{"formula": "bixbyite yttria", "case": "H(i)-N(O), charge -1, spin 1/2, about C1 symmetry, nucleus: Y with 5 O at 2.24 to 2.39 Å, 1 N at 2.43 Å and 1 H at 2.53 Å, with the most spin", "xc": "PBEsol on HSE06 geometries", "remark": "hardly checked against measurements for such a metal; this charge is never the stable one; the orbital term is left out, and may be large; the isotropic part lacks core polarization", "A_iso(⁸⁹Y) [MHz]": -29.8, "axial component b of the ⁸⁹Y hyperfine tensor (where A∥ = a + 2b) [MHz]": -3.23}
{"formula": "HfZrO4", "sg": "Pc", "case": "Y on Zr's site next to interstitial H, polar orthorhombic phase, Hf and Zr in alternate (001) planes, charge +1, spin 1/2, about C1 symmetry, nucleus: Y with 8 O at 2.14 to 3.02 Å and 1 H at 2.74 Å, part of the defect, 2.4 Å from the atom with the most spin", "xc": "PBEsol on HSE06 geometries", "remark": "a lower, rearranged state exists; the isotropic part lacks core polarization", "A_iso(⁸⁹Y) [MHz]": 0.85, "axial component b of the ⁸⁹Y hyperfine tensor (where A∥ = a + 2b) [MHz]": -0.54}
{"formula": "wurtzite AlN", "sg": "P63mc", "case": "Hf on Al's site next to Y on Al's site, charge -1, spin 1, about Cs symmetry, nucleus: Y with 5 N at 2.18 to 2.97 Å, part of the defect, 2.92 Å from the atom with the most spin", "xc": "DD-PBE0 on HSE06 geometries", "remark": "hardly checked against measurements for such a metal; the orbital term is left out, and may be large; the isotropic part lacks core polarization", "A_iso(⁸⁹Y) [MHz]": -16.8, "axial component b of the ⁸⁹Y hyperfine tensor (where A∥ = a + 2b) [MHz]": -3.51}
{"formula": "α-Al2O3", "sg": "R-3c", "case": "Cl on O's site next to Y on Al's site, charge +2, spin 1/2, about C1 symmetry, nucleus: Y with 9 O at 2.07 to 3.01 Å and 1 Cl at 2.55 Å, part of the defect, 4.1 Å from the atom with the most spin", "xc": "r²SCAN on HSE06 geometries", "remark": "the isotropic part lacks core polarization", "A_iso(⁸⁹Y) [MHz]": -9.09, "axial component b of the ⁸⁹Y hyperfine tensor (where A∥ = a + 2b) [MHz]": -3.56}
{"formula": "monoclinic zirconium dioxide", "sg": "#14", "case": "Y(Zr)-Cl(O), charge +1, spin 1/2, on the O site with 3 Zr at a mean 2.09 Å, about C1 symmetry, nucleus: Y with 6 O at 2.17 to 2.36 Å and 1 Cl at 2.74 Å, part of the defect, 3.76 Å from the atom with the most spin", "xc": "r²SCAN on HSE06 geometries", "remark": "this charge is never the stable one; the isotropic part lacks core polarization", "A_iso(⁸⁹Y) [MHz]": 0.39, "axial component b of the ⁸⁹Y hyperfine tensor (where A∥ = a + 2b) [MHz]": -0.05}